Calculated properties

When 1T-zirconium ditelluride in P-3m1, no. 164 is calculated with rVV10, the mean density of states in a window of roughly ±0.4 eV centred on EF is 0.350 states/eV per atom.
When the (001) surface of Na2Li2IrO4 in C2/m (12.0 Å film) is calculated with r2SCAN+rVV10, the largest on-site spin moment is 0.536 μB.
We ran DFT-r2SCAN on Ga2TeS5 in P1 (remark: doubtful: two programs disagree under PBEsol) and found that its mh* (harmonic average over directions) is 1.482 m_0, its transverse sound velocity vt of the polycrystalline aggregate is 1.817 km s⁻¹ and its ΘD (elastic) is 202.6 K.
We ran DFT-PBEsol on a (010) slab of orthorhombic Ca2LaIr in Pnma, no. 62 (14.4-Å-thick slab) and found that its work function Φ is 2.64 eV.
When a sheet of NiTa2F12 in P-1 (1 layer) is calculated with rVV10, the ionization potential is 8.27 eV.
When a (001) film of Sc5Si2Te2 (about 11 Å thick (on the ordered crystal's own axes), with Y for the outermost Sc) is calculated with DFT-PBEsol, the mean density of states in a window of roughly ±0.2 eV centred on EF is 0.963 states/eV per atom.
We ran DFT-PBEsol on a neutral Nb vacancy (VNb) (site 1 of 2) in trigonal Ti2TaNbC2 in P3m1, no. 156 (48-atom supercell) and found that its mean density of states in a window of roughly ±0.4 eV centred on EF is 0.738 states/eV per atom.
We ran DFT-r2SCAN on a neutral B interstitial (B_i) in tetragonal Ba7Bi3O2 in I4/mmm, no. 139 (24-atom supercell) and found that its maximum atomic displacement in the host lattice is 0.960 angstrom.
We ran DFT-PBEsol on orthorhombic Zr4Co5RhNi6 in Fmmm, no. 69 and found that its net magnetization is 0.28 μB per atom.
When PtPd6Cu in Fm-3m is calculated with DFT-PBEsol, the mean density of states in a window of roughly ±0.4 eV centred on EF is 1.377 states/eV per atom.
When YZrSb in I4/mmm is calculated with r2SCAN-L, the mean density of states in a window of roughly ±0.4 eV centred on EF is 0.961 states/eV per atom.
When WSb2S in C2/m is calculated with MACE-MPA-0 (machine-learned potential), the incompressibility is 35 GPa.
When a neutral Te vacancy (VTe) (site 4 of 7) in trigonal Zn8SeTe7 in P3m1, no. 156 (48 atoms per supercell, pure elements as reference) is calculated with r2SCAN+D3(BJ)-ATM (remark: doubtful: it includes the strain energy of another functional's geometry), the defect formation energy is 3.74 eV.
We ran HISS on tetragonal Cs2PbCrCl6 in I4/m, no. 87 and found that its largest on-site spin moment is 3.598 μB.
When the neutral O self-interstitial (O_i) in trigonal RaAlO6I in P312, no. 149 (27 atoms per supercell, pure elements as reference) is calculated with DFT-PBEsol (remark: doubtful: the cell's symmetry or starting geometry may have kept it from a lower structure), the defect formation energy is 2.94 eV.
We ran DFT-PBEsol on trigonal In2GaNSb2 in P3m1, no. 156 and found that its calculated electronic band gap is 0.00 eV.
We ran r2SCAN+D3(BJ) on a sheet of hexagonal niobium ditelluride in P63/mmc, no. 194 (3-layer) and found that its work function Φ is 4.72 eV.
When a neutral Zn vacancy (VZn) (site 4 of 4) in monoclinic Hf3CuZn8 in Cm, no. 8 (36-atom supercell) is calculated with DFT-r2SCAN, the mean density of states in a window of roughly ±0.4 eV centred on EF is 0.566 states/eV per atom.
When a (11-20) slab of hexagonal BaPtZn in P-6m2, no. 187 (8.8-Å-thick slab) is calculated with r2SCAN+SOC (remark: doubtful), the mean density of states in a window of roughly ±0.2 eV centred on EF is 0.425 states/eV per atom.
We ran DFT-r2SCAN on a neutral P vacancy (site 5 of 5) in Ga8P5As3 in R3m (48-atom cell) and found that its mean outward NN displacement Δr around the defect is -0.148 angstrom and its maximum atomic displacement in the host lattice is 0.464 angstrom.
We ran DFT-HSE06 on a Ga-on-In substitution (GaIn) (site 3 of 5) in orthorhombic In8PAs7 in Amm2, no. 38 (substituted fraction x = 1/16) and found that its calculated largest energy gap near the Fermi level is 0.512 eV and its calculated gap between the highest occupied and lowest unoccupied levels is 0.512 eV.
We ran rMS-RPBEl on Se substituting for Te in Ca3NTe in R-3m (1 in 7) (remark: doubtful: it includes the strain energy of another functional's geometry) and found that its energy of substitution is 0.00 eV.
We ran DFT-r2SCAN on the (010) surface of CaSn2S5 in P-1 (12.8 Å film) and found that its ionization potential is 6.26 eV.
We ran TM on the (100) surface of RbO8 in C2/m (7.0 Å film) and found that its mean density of states in a window of roughly ±0.2 eV centred on EF is 0.399 states/eV per atom.
When a Ga-on-Ge substitution (GaGe) in A15 Cr3Ge (substituted fraction x = 1/8) is calculated with vdW-DF-cx, the energy of substitution is 0.23 eV.
We ran DFT-r2SCAN on a Zn-on-In substitution (ZnIn) in trigonal Sc3PtAu2In3 in P31m, no. 157 (substituted fraction x = 1/9) and found that its energy of substitution is 0.38 eV.
We ran DFT-r2SCAN on neutral Ru on the Pt site (RuPt) in hexagonal Ru5Pt in P-62m, no. 189 (36-atom supercell) and found that its mean outward NN displacement Δr around the defect is -0.030 angstrom and its maximum atomic displacement in the host lattice is 0.031 angstrom.
We ran DFT-PBEsol on a W-on-Sc substitution (WSc) in B2 ScCo (substituted fraction x = 1/16) (remark: doubtful: the moment doesn't fit the electron count, so bands are partly filled on this k-mesh) and found that its total magnetic moment per cell is 3.559 μB and its largest on-site spin moment is 0.371 μB.
When a neutral La vacancy (VLa) in cubic LaPt4Zn in F-43m, no. 216 (24 atoms per supercell, pure elements as reference) is calculated with r2SCAN+SOC (remark: doubtful: it includes the strain energy of another functional's geometry), the defect formation energy is 3.45 eV.
We ran DFT-r2SCAN on the (11-20) surface of SrCuGe in P-6m2 (8.3 Å film) and found that its mean nearest-neighbor separation is 2.622 angstrom, its z_max − z_min of the slab's atomic positions is 6.354 angstrom and its shortest interatomic distance is 2.329 angstrom.
When orthorhombic FrCuO in Cmcm, no. 63 is calculated with HISS+SOC, the calculated electronic band gap is 2.49 eV.
When trigonal WMoRu6 in P-3m1, no. 164 is calculated with BLYP, the mean density of states in a window of roughly ±0.4 eV centred on EF is 1.012 states/eV per atom.